{"compound": "Ga1 In1 O4 Zn1", "space_group": "R3m", "system": "uniaxial ε_[0001] = -4.5%, ε_⊥ = 0", "method": "DFT (LDA)", "uniaxial normal stress (compression negative) [GPa]": -14.02}
{"compound": "Pb1 S1 Sn1 Te1", "space_group": "Pmmn", "system": "uniaxial ε_[001] = +2.4%, ε_⊥ = 0", "method": "DFT (PBE)", "uniaxial normal stress (compression negative) [GPa]": 1.377}
{"compound": "Sb2MnFeO6", "space_group": "R3", "system": "+3% uniaxial strain along [0001]", "method": "DFT (PBEsol)", "uniaxial normal stress (compression negative) [GPa]": 2.464}
{"compound": "KBiZr2O6", "space_group": "Pmm2", "system": "+3.6% uniaxial strain along [010], other dimensions held", "method": "DFT (PBE)", "uniaxial normal stress (compression negative) [GPa]": 6.368}
{"compound": "Lu1 N3 Sc2", "space_group": "Immm", "system": "uniaxial ε_[001] = +2.4%, ε_⊥ = 0", "method": "DFT (PBE)", "uniaxial normal stress (compression negative) [GPa]": 8.684}
{"compound": "beta-Ge₃N₄", "space_group": "P6₃/m", "system": "uniaxial strain ε = +3.6% along [11̄00]", "method": "DFT (PBEsol)", "uniaxial normal stress (compression negative) [GPa]": 7.859}
{"compound": "Cu1 Pt3", "space_group": "Pmmm", "system": "uniaxial strain ε = +1.2% along [001]", "method": "DFT (PBE)", "remark": "doubtful", "uniaxial normal stress (compression negative) [GPa]": 1.996}
{"compound": "Br1 Cl3 Cu4", "space_group": "P3m1", "system": "uniaxial strain ε = +2.4% along [11̄00]", "method": "DFT (PBEsol)", "remark": "doubtful", "uniaxial normal stress (compression negative) [GPa]": 0.762}
{"compound": "Zn5Ga", "space_group": "P-6m2", "system": "-4.5% uniaxial strain along [1-100], other dimensions held", "method": "WC", "uniaxial normal stress (compression negative) [GPa]": -10.17}
{"compound": "Fe2 Ni3 Pt3", "space_group": "P4mm", "system": "uniaxial strain ε = -1% along [001]", "method": "DFT (PBEsol)", "remark": "doubtful", "uniaxial normal stress (compression negative) [GPa]": -1.780}
{"compound": "BiSb", "space_group": "P21/m", "system": "-2% uniaxial strain along [001]", "method": "PBE+D3", "uniaxial normal stress (compression negative) [GPa]": -1.869}
{"compound": "Bi1 Ge2 Sb3 Te8", "space_group": "Cm", "system": "uniaxial ε_[010] = +3%, ε_⊥ = 0", "method": "DFT (r2SCAN)", "remark": "doubtful: the cells may differ in a second way, such as a distortion that only some of them made, so their differences needn't come from the stated change", "uniaxial normal stress (compression negative) [GPa]": 2.012}
{"compound": "Mn1 Ni1", "space_group": "Amm2", "system": "uniaxial strain ε = +3% along [010]", "method": "DFT (PBEsol)", "remark": "doubtful", "uniaxial normal stress (compression negative) [GPa]": 3.973}
{"compound": "Li2 Pb1 Sn1", "space_group": "P4/mmm", "system": "uniaxial ε_[110] = +3%, ε_⊥ = 0", "method": "vdW-DF-cx", "uniaxial normal stress (compression negative) [GPa]": 1.622}
{"compound": "C15 ZrZn₂", "system": "uniaxial strain ε = -3% along [001]", "method": "DFT (PBEsol)", "remark": "doubtful", "uniaxial normal stress (compression negative) [GPa]": -5.081}
{"compound": "h-BaTiO₃", "system": "uniaxial ε_[11̄00] = +2%, ε_⊥ = 0", "method": "DFT (PBE)", "uniaxial normal stress (compression negative) [GPa]": 4.666}